## AlN (aluminum nitride), silicon diffusing interstitially, q=0
HSE06 results
remark: this method missed its lab check
migration barrier in the (0 0 1) plane: 0.66 eV

## Dy$_{2}$Ni$_{3}$B$_{6}$ in No. 65, (221) slab, 2 B termination above B
r2SCAN results
tensile surface stress τ averaged over in-plane directions: 2.0 N/m

## Sn$_{3}$Te$_{2}$S in No. 71, (011) slab, a half layer of S termination above Sn
r²SCAN+rVV10 results
tensile surface stress τ averaged over in-plane directions: -0.3 N/m

## Ge5TeSe4 in C2/m, (510) surface, ending in Ge5TeSe4 over Ge5TeSe4, from the bulk band edges
r2SCAN results
ionization potential (IP): 4.28 eV